Computed values

At the PET-OMAD-S (machine-learned potential) level, Ti3Zn [Pm-3n] shows a min. optical phonon freq. at Γ (imag. as negative) of 143.0 1/cm.

At the GFN1-xTB (tight binding) level, ordered Sn0.125Si0.875 [Amm2, orthorhombic] (with the lattice vectors of GeSi7) shows a D(E) averaged from about 0.2 eV below to about 0.2 eV above EF of 0.039 states/eV per atom.

According to MACE-MPA-0 (machine-learned potential), LaAu2Zn2B (lanthanum gold zinc boride) [P4/mmm, tetragonal] has an elastic constant C44 of 38.77 GPa, an isotropic Poisson ratio (VRH) of 0.331, a longitudinal sound speed in the polycrystalline material of 3.749 km s⁻¹, an isotropic aggregate VS of 1.884 km s⁻¹ and an elastic Debye temperature θD of 238.2 K.

According to hybrid DFT (HSE06), SnHgS2 (tin mercury sulfide) [P3m1, trigonal] (+1% uniaxial strain parallel to [11-20]) has a strain energy per atom of 0.648 meV atom⁻¹ and a σ_uniaxial (tensile > 0) of 0.682 GPa.

At the hybrid DFT (HSE06) level, CdAs2 (cadmium arsenide) [I4122, tetragonal] (under biaxial strain of -4.5% in the (110) plane) shows a min. optical phonon freq. at Γ (imag. as negative) of 48.72 1/cm.

According to DFT-PBEsol, ordered Hf0.2Zr0.8 [I4/m, tetragonal] has an average volume per atom of 22.1 Å^3/atom.

At the DFT (r2SCAN) level, Si4C3Ge [Pmm2] (+1% biaxial strain in the (001) plane) shows an average volume per atom of 12.5 Å^3/atom.

At the DFT-PBEsol level, Cu2SnO2 (copper tin oxide) [C2/c, monoclinic] (with the lattice vectors of Cu2PbO2) shows a calculated energy gap of 0.59 eV.

According to DFT-PBEsol, Ga2GeTe [I-42d, tetragonal] (under biaxial strain of +1% in the (001) plane) has an average volume per atom of 26.5 Å^3/atom.

According to DFT-PBEsol, Hf3N4 [Pnma] has a formation energy from the elements of -1.74 eV atom⁻¹.

According to DFT-PBEsol, Ge5SSeTe3 [Cm] (-1% biaxial strain in the (001) plane) has a strain energy per atom of 1.165 meV atom⁻¹ and a mean in-plane stress σ∥ (positive = tensile) of -0.799 GPa.

According to TASK, Ba2PtSe (barium platinum selenide) [P4/mmm, tetragonal] (remark: doubtful) has a hole effective mass (harmonic mean over directions) of 0.560 m_e.